At the LDA level, a sheet of W2S3Se (space group Pc) (2 layers) (remark: doubtful) shows a CBM depth below vacuum of 3.51 eV. According to MS0, a two-dimensional structure of LuOBr (lutetium oxybromide) (space group R-3m) (thickness 1 layer) has a CBM depth below vacuum of 3.08 eV. According to rVV10, a sheet of PbZnTe2 (space group R3m) (2 layers) (remark: doubtful) has a CBM depth below vacuum of 4.64 eV. At the r²SCAN level, a (001)-oriented slab of AuBiO2 (~12 Å thick, indexed on the ordered crystal's axes) shows a CBM depth below vacuum of 3.20 eV. At the PBEsol level, the (010) surface of Pb3TeO4I2 (space group Amm2) (5.7 Å film) shows a CBM depth below vacuum of 4.37 eV. According to HISS, the (11-20) surface of LiBeAs (space group P63mc) (3.8 Å film) has a CBM depth below vacuum of 2.40 eV. At the r²SCAN level, the (001) surface of SrTeO4 (strontium tellurate) (space group C2/c) (film 6.2 angstroms in thickness) shows a CBM depth below vacuum of 4.65 eV. At the HSE06 level, YScN2(110) surface (space group I41/amd) (film 9.9 angstroms in thickness) shows a CBM depth below vacuum of 1.92 eV. According to rVV10, a sheet of Hf3TiS8 (space group R-3m) (3 layers) has a CBM depth below vacuum of 5.74 eV. According to r²SCAN+D4, orthorhombic bismuth trifluoride(100) surface (film 9.8 angstroms in thickness) has a CBM depth below vacuum of 2.69 eV. According to HSE12s, a two-dimensional structure of CoCl3 (cobalt(III) chloride) (space group R-3) (thickness 1 layer) has a CBM depth below vacuum of 4.71 eV. According to TM, the (010) surface of TlCNS (space group Pbcm) (13.3 Å film) has a CBM depth below vacuum of 3.52 eV.